Calculated properties

With LAK on r²SCAN geometries, we obtain for an O atom (bonded to 2 Ga and 1 Zn; 2.80 Å from the defect) at an O vacancy (charge +2; the missing O was bonded to 2 In and 1 Ga; nearest metals In at 2.5 Å, In at 2.6 Å, Ga at 2.6 Å, Ga at 3.2 Å and Zn at 3.2 Å) in amorphous InGaZnO4 (cooled at 3 K/ps) (remark: such values missed their lab check; a learned potential made the glass) a ¹⁷O quadrupolar coupling constant C_Q of 4.98 MHz.